Computed values

Ag2CdZn3Ga2S8 (P1), Li on Zn's site, site 1a at 0.49 0.83 0.76, in the growth that favours it most
functional: r2SCAN with HSE06 band edges
E_f(q = +1, EF = E_VBM): 1.26 eV
E_f(q = 0, EF = E_VBM): 1.15 eV
E_f(q = -1, EF = E_VBM): 1.28 eV

c-Si, (Pt(Si) + Si(i)) complex
functional: hybrid DFT (HSE06)
remark: Pt_Si–Si_i(+1) has rearranged away from the named sites; Pt_Si–Si_i(0) has rearranged away from the named sites
trap level Et − Ev (0/+): 0.04 eV
trap depth Ec − Et (0/+): 1.11 eV

LaRhCoGe2 (I4/mmm, tetragonal), random solid solution
functional: DFT (r2SCAN)
heat of mixing: 0.7 meV atom⁻¹
Ω (regular solution model): 0.007 eV per shared site
ρ: 8.18 g/cm3
excess volume relative to Vegard's law: 0.5 %

rhombohedral AlLaO3 (R-3c, rhombohedral), Cl(O) defect, in the growth regime where the defect forms most readily
functional: r2SCAN with HSE06 band edges
remark: further charges may be stable
formation energy ΔEf with the Fermi level at the center of the bandgap: 2.34 eV

monoclinic ZrO2 (P21/c), C on O's site next to Hf on Zr's site
functional: hybrid DFT (HSE06)
binding energy ((C(O)-Hf(Zr))^{3+} from C(O)^{3+} + Hf(Zr)^{0}, positive means attraction): -0.03 eV
binding energy ((C(O)-Hf(Zr))^{+} from C(O)^{+} + Hf(Zr)^{0}, positive means attraction): 0.01 eV
binding energy ((C(O)-Hf(Zr))^{2-} from C(O)^{2-} + Hf(Zr)^{0}, positive means attraction): -0.04 eV

magnesium tungsten nitride Mg3WN4 (Pmn21, orthorhombic)
functional: DFT (r2SCAN)
energy above the convex hull: 0.0 meV atom⁻¹
E_coh: 5.11 eV per atom
ρ: 5.05 g/cm3
formation energy with SOC: -1.069 eV per atom

hafnium nitride Hf6N5 (C2/m, monoclinic), (131) surface plane, Hf6N5 termination above Hf6N5
functional: DFT (r2SCAN)
outward shift δz of outer Hf atoms with respect to mid-slab: -0.10 Å
outward shift δz of outer N atoms with respect to mid-slab: 0.09 Å

Y10Ge3Sb3 (P-62m, hexagonal), (0001) surface plane, half a plane of Y termination above Y3Ge3 and, on the other side, half a plane of Y termination above Y3Sb3
functional: DFT (r2SCAN)
average surface energy: 1.11 J m-2
azimuthally averaged mean surface stress (tensile > 0): 0.5 N/m

RuAsP (Pmn21, orthorhombic), C(P) defect, in the growth regime where the defect forms most readily
functional: r2SCAN with HSE06 band edges
remark: further charges may be stable
E_f(q = +1, EF = E_VBM): 2.60 eV
E_f(q = -1, EF = E_VBM): 3.91 eV

Y3Au3Bi4 (I-43d), Bi vacancy
functional: r2SCAN+rVV10 with HSE06 band edges
N_unpaired (q = +1): 0.00
N_unpaired (q = 0): 1

BaCa2ZnS4 (Cmcm), S vacancy, site 4a at 0 0 0
functional: r2SCAN with HSE06 band edges
remark: further charges may be stable; The perfect crystal gains by a distortion that a defect or a carrier set off in another calculation, so it is probably unstable at 0 K, and these numbers are for the undistorted form
N_unpaired (q = +2): 0.00
N_unpaired (q = +1): 1

Ge2SiS4 (P21/c, monoclinic), (100) surface plane, Ge termination above S
functional: r2SCAN+rVV10
specific surface energy: 0.18 J m-2

cubic NiRbF3 (Pm-3m, cubic), (210) surface plane, half a plane of RbF termination above NiF2
functional: r2SCAN+U
occupied surface-state energy relative to the VBM: 0.50 eV
unoccupied surface-state position below the conduction band edge: 1.24 eV
direction-averaged surface stress (tensile positive): 0.0 N/m

MnPt7 intermetallic (Fm-3m, cubic), (110) surface plane, 4 Pt termination above MnPt3 and, on the other side, MnPt3 termination above 4 Pt
functional: DFT (r2SCAN)
average surface energy: 2.09 J m-2
azimuthally averaged mean surface stress (tensile > 0): 2.2 N/m

indium gallium protactinium bromide InGa2PaBr8 (P2/m, monoclinic)
functional: r2SCAN+rVV10
ΔEf: -1.04 eV per atom

Ti6Mn5Pt intermetallic (Immm, orthorhombic), (011) surface plane, Pt termination above Ti and, on the other side, Ti termination above Mn
functional: DFT (r2SCAN)
average surface energy: 2.20 J m-2
azimuthally averaged mean surface stress (tensile > 0): 0.3 N/m

hexagonal BN, (V(B) + H(i)) complex
functional: PBE0
remark: v_B can rearrange into a lower defect
binding energy ((V(B)-H(i))^{0} from V(B)^{-} + H(i)^{+}, positive means attraction): 3.52 eV
binding energy ((V(B)-H(i))^{-} from V(B)^{-} + H(i)^{0}, positive means attraction): 5.43 eV
binding energy ((V(B)-H(i))^{2-} from V(B)^{-} + H(i)^{-}, positive means attraction): 4.26 eV

titanium iridium bismuth arsenide Ti2Ir2BiAs (Pm, monoclinic), V(Ti) defect, 1b (0.61 0.5 0.88), allowed μi giving the lowest defect E_form
functional: r2SCAN with HSE06 band edges
remark: further charges may be stable
formation energy ΔEf with the Fermi level at the center of the bandgap: 1.86 eV

anti-bixbyite Zn3N2, (110) surface plane, Zn termination above Zn2N, from the bulk band edges
functional: DFT (r2SCAN)
valence band maximum below the vacuum level: 4.32 eV

Zn5Se4S (R3m), Li on Zn's site, site 3a at 0 0 0
functional: r2SCAN with HSE06 band edges
trap level Et − Ev (-/0): 0.11 eV
trap depth Ec − Et (-/0): 2.34 eV

scandium gallium nitride ScGa7N8 (Cm, monoclinic), Si(Ga) defect, 4b position, fractional coordinates 0.25, 0.25, 0.5
functional: r2SCAN with HSE06 band edges
trap level Et − Ev (0/+): 3.36 eV
trap depth Ec − Et (0/+): 0.03 eV

YPd5As (P4/mmm), (100) surface, ending in half a plane of YPd2 over Pd3As
functional: DFT (r2SCAN)
specific surface energy: 1.49 J m-2

NiSi2P3 (Imm2), (011) surface, ending in P over Si
functional: DFT (r2SCAN)
work function: 4.40 eV

RhNiLaSbP (P4/nmm, tetragonal), (100) surface plane, RhNiLaSbP termination above RhNiLaSbP
functional: DFT (r2SCAN)
direction-averaged surface stress (tensile positive): 2.2 N/m

hafnium boride Hf3B4 (Immm, orthorhombic), (011) surface plane, half a plane of Hf termination above Hf and B
functional: DFT (r2SCAN)
direction-averaged surface stress (tensile positive): 2.5 N/m

manganese iron silicide Mn3Fe2Si3 (P63/mcm, hexagonal), (10-11) surface plane, Mn termination above FeSi
functional: DFT (r2SCAN)
outward shift δz of outer Mn atoms with respect to mid-slab: -0.10 Å

cadmium sulfide CdS (P63mc, hexagonal), Ag(Cd) defect, 2b position, fractional coordinates 1/3, 2/3, 0.25
functional: r2SCAN+rVV10 with HSE06 band edges
remark: further charges may be stable
N_unpaired (q = 0): 1
N_unpaired (q = -1): 0.00

strontium yttrium rhodium oxide Sr2YRhO6 (P21/c, monoclinic), (001) surface plane, 2 O termination above YRh
functional: DFT (r2SCAN)
work function: 4.36 eV

pyrite-type MgSe2, I(Se) defect, in the growth regime where the defect forms most readily
functional: r2SCAN with HSE06 band edges
E_f(q = +1, EF = E_VBM): 1.15 eV
E_f(q = 0, EF = E_VBM): 2.08 eV
E_f(q = -1, EF = E_VBM): 3.75 eV

AgCuHgSiSe4 (I-4), Ag vacancy
functional: r2SCAN with HSE06 band edges
trap level Et − Ev (-/0): 0.04 eV
trap depth Ec − Et (-/0): 0.81 eV

MgZnO (93.8% Mg) (Fm-3m, cubic), random solid solution
functional: DFT (r2SCAN)
ΔEf: -2.88 eV per atom

matlockite-type BiOCl, Se(Cl) defect
functional: r2SCAN+rVV10 with HSE06 band edges
ZPL energy for electron capture by the 0 charge state: 2.19 eV
relaxation energy for electron capture in charge state 0: 0.67 eV
mean phonon energy ħω for electron capture at q = 0: 30 meV
lower-bound Huang-Rhys factor for capture of an electron by the defect with charge 0: 21.9
classical energy barrier to non-radiative electron capture by the defect in charge state 0: 0.87 eV
PL band maximum ħω_max for radiative capture of a CBM electron in charge state 0: 1.52 eV